Computed values

At the r2SCAN+rVV10 level, Tl2AgRuCl6 (space group C2/m) shows a 6s orbital population per Tl atom (occupied states) of 2.0, a centroid of the occupied Tl 6s PDOS (E_VBM = 0) of -4.20 eV, a 6p orbital population per Tl atom (occupied states) of 0.7, a 4d orbital population per Ag atom (occupied states) of 9.9, a centroid of the occupied Ag 4d PDOS (E_VBM = 0) of -2.67 eV and a 4d orbital population per Ru atom (occupied states) of 6.6.
According to r2SCAN shifted to the HSE06 gap, AcGaF6 (space group R-3m) has a zero-frequency electronic refractive index of 1.55, an electronic part of the relative permittivity (ε_el) of 2.41, an optical constant n at 589 nm of 1.56, a long-wavelength birefringence of 0.022, a birefringence at a wavelength of 589 nm of 0.022 and an Abbe number (ν_d) of 100.
According to DFT (r2SCAN), Pr5C2Cl9 (space group P-1) has a stiffness coefficient c44 of 15.0 GPa, a stiffness coefficient c55 of 13.7 GPa, a stiffness coefficient c66 of 18.5 GPa, a stiffness coefficient c14 of 2.0 GPa, a stiffness coefficient c15 of -0.7 GPa and a stiffness coefficient c16 of 4.0 GPa.
According to DFT (r2SCAN), Rh3GaAl2 (space group P4/mmm) has a σ_abs/V for a small spherical nanoparticle in water at λ = 400–700 nm of 16 μm²/μm³ and a σ_abs/V for a small spherical nanoparticle in water at λ = 700–1350 nm of 7.5 μm²/μm³.
According to r2SCAN+U+rVV10, MgNiF6 (space group R-3m) has a volume of 13 Å3/atom.
According to hybrid DFT (HSE06), C13H15NO (space group P-1) has a calculated band gap of 4.5 eV.
At the DFT (r2SCAN) level, SrMgZn2Al2 (space group P-3m1) shows an ε_2^inter(0.5 eV) of 47, an ε_2^inter(0.75 eV) of 27, an ε_2^inter(1 eV) of 14, an ε_2^inter(1.25 eV) of 11, an ε_2^inter(1.5 eV) of 24 and an ε_2^inter(2 eV) of 33.
According to r2SCAN+rVV10, Cm2SnI2 (space group P-3m1) has a calculated smallest direct band-gap energy E_g,dir of 0.22 eV.
At the DFT (r2SCAN) level, PdInTe (space group F-43m) shows an ε_2^inter(3 eV) of 14 and an ε_2^inter(5 eV) of 8.5.
At the DFT (r2SCAN) level, Nb5Ir7 (space group Pmm2) shows a mean atoms-in-molecules (AIM) basin volume for Nb of 12.4 Å3 and a mean atoms-in-molecules (AIM) basin volume for Ir of 17.8 Å3.
According to hybrid DFT (HSE06), Ca2V3O8 (space group C2/m) has a calculated smallest direct band-gap energy E_g,dir of 2.70 eV.
According to DFT (r2SCAN), Ca3Ni2 (space group R-3) has an intraband plasma frequency of 2.22 eV, a Fermi-surface rms average of v_F of 3.17 ×10⁵ m/s, a λ × ρ_0 of 33.3 ×10⁻¹⁶ Ω m², a minimum unscreened plasma frequency of 1.90 eV, an ω_p,max of 2.75 eV and a product of resistivity and electron mean free path along the most favourable axis of 23.3 ×10⁻¹⁶ Ω m².
At the DFT (r2SCAN) level, La2Ni3Ge5 (space group Ibam) shows a 4s orbital population per Ge atom (occupied states) of 1.4, a DOS-weighted average of E − E_F over occupied Ge 4s states of -8.89 eV, a 4p orbital population per Ge atom (occupied states) of 2.8 and a DOS-weighted average of E − E_F over occupied Ge 4p states of -3.45 eV.
At the DFT (r2SCAN) level, Ti2SnS4 (space group C2/m) shows an ε_2^inter(0.5 eV) of 24, an ε_2^inter(0.75 eV) of 14, an ε_2^inter(1 eV) of 12, an ε_2^inter(1.25 eV) of 9.1, an ε_2^inter(1.5 eV) of 10 and an ε_2^inter(2 eV) of 10.
According to hybrid DFT (HSE06), Sr4N2HI (space group R-3m) has a calculated band gap of 2.9 eV.
According to r2SCAN+U, CoMnAsO6 (space group C2/c) has an average net Bader charge per Co atom of 1.81 e, an average net Bader charge per Mn atom of 2.02 e, an average net Bader charge per As atom of 2.89 e and an average net Bader charge per O atom of -1.12 e.
According to DFT (r2SCAN), MgPd2Cu2 (space group C2/m) has an ε_2^inter(0.5 eV) of 56, an ε_2^inter(0.75 eV) of 22, an ε_2^inter(1 eV) of 12, an ε_2^inter(1.25 eV) of 13, an ε_2^inter(1.5 eV) of 13 and an ε_2^inter(2 eV) of 13.
According to r2SCAN+rVV10, Pa3TeBr7 (space group P3m1) has a valence-band effective DOS at 300 K of 9.5e+20 cm^-3, an energy separation to the next valence band of the same spin of 0.00 eV and a depth of the opposite-spin valence-band top below the VBM of 1.69 eV.
At the hybrid DFT (HSE06) level, Na3SrEu2Sb3 (space group Amm2) shows a calculated band gap of 1.1 eV.
At the r2SCAN+rVV10 level, RbPuTeBr2 (space group Cmcm) shows a heat of formation of -1.8 eV atom⁻¹.
At the r2SCAN+rVV10 shifted to the HSE06 gap level, CsNaCeCl6 (space group P-31c) shows a direct absorption onset at α = 1 μm⁻¹ of 3.49 eV, a calculated blueshift of the absorption onset from the bandgap of 0.15 eV, a direct absorption onset at α = 10 μm⁻¹ of 3.53 eV, a coefficient of direct absorption for 589 nm light of 0.00 per μm and a maximum theoretical PV efficiency for a 0.5-micrometer-thick absorber (direct absorption only) of 1.3 %.
At the DFT (r2SCAN) level, NiPdPt (space group Cmcm) shows an unscreened Drude plasma energy of 5.33 eV, a minimum unscreened plasma energy over polarizations of 4.46 eV, a lowest-energy plasmon of 23.93 eV, a plasmonic FOM (−Re ε/Im ε) at 633 nm of 0.64, a solar energy absorption of an opaque layer of 29 % and a visible transmittance T_vis at a film thickness of 10 nm of 19 %.
According to DFT (r2SCAN), TbNiSb2 (space group P4/nmm) has a wavelength of the dip in reflectivity of 560 nm and a dip reflectance of 41 %.
At the DFT (r2SCAN) level, Mn3Co3Ga2 (space group Pmmm) shows a DOS at the Fermi level of 0.53 per eV per atom.
According to DFT (r2SCAN), Zr2ZnN (space group Cmcm) (remark: metallic, and in good metals electrons carry most of the heat) has an electron thermal conductivity k_e at 300 K (WF law) of 9.8 W/(m·K), a ratio of bulk modulus to shear modulus of 1.61, a longitudinal speed of sound of 6.28 km/s, a shear wave velocity of 3.66 km/s, a mean sound velocity v_m of 4.06 km/s, a Debye temperature θ_D of 483 K and a minimum lattice thermal conductivity of 1.2 W/(m·K).
At the r2SCAN+rVV10 shifted to the HSE06 gap level, Rb4PrHo3Se8 (space group R-3m) shows a zero-frequency electronic refractive index of 2.27, an electronic part of the relative permittivity (ε_el) of 5.17, an optical constant n at 589 nm of 2.42, a long-wavelength birefringence of 0.112, a birefringence at a wavelength of 589 nm of 0.158 and a direct absorption onset at α = 1 μm⁻¹ of 3.30 eV.
At the r2SCAN+rVV10 level, La7SbBr12 (space group R-3) shows a lanthanum 5d density of states at the Fermi energy per eV per lanthanum atom of 0.81, a lanthanum 4f density of states at the Fermi energy per eV per lanthanum atom of 0.13, an antimony 5s density of states at the Fermi energy per eV per antimony atom of 0.001, an antimony 5p density of states at the Fermi energy per eV per antimony atom of 0.049 and a bromine 4p density of states at the Fermi energy per eV per bromine atom of 0.041.
At the DFT (r2SCAN) level, MgRhPd2B (space group P4/mmm) shows a worst-axis ρ_0λ of 162 ×10⁻¹⁶ Ω m².
According to r2SCAN shifted to the HSE06 gap+SOC, La3O4At (space group P4/mmm) has a zero-frequency electronic refractive index of 2.13, an electronic part of the relative permittivity (ε_el) of 4.55, an optical constant n at 589 nm of 2.21, a long-wavelength birefringence of 0.120, a birefringence at a wavelength of 589 nm of 0.145 and an Abbe number (ν_d) of 21.
At the DFT (r2SCAN) level, ScZrMn4 (space group F-43m) shows an unscreened Drude plasma energy of 2.88 eV, a lowest-energy plasmon of 8.01 eV, a plasmonic FOM (−Re ε/Im ε) at 633 nm of 0.07, a solar energy absorption of an opaque layer of 42 %, a visible transmittance T_vis at a film thickness of 10 nm of 24 % and an average interband ε₂ between 800 and 2500 nm of 41.
According to r2SCAN+rVV10, Cs4La3SmSe8 (space group R-3m) has an average electron effective mass of 0.62 m_0.
At the DFT (r2SCAN) level, Ca2Rh3PtSi4 (space group P-4m2) shows a σ_abs/V for a small spherical nanoparticle in water at λ = 400–700 nm of 26 μm²/μm³ and a σ_abs/V for a small spherical nanoparticle in water at λ = 700–1350 nm of 4.7 μm²/μm³.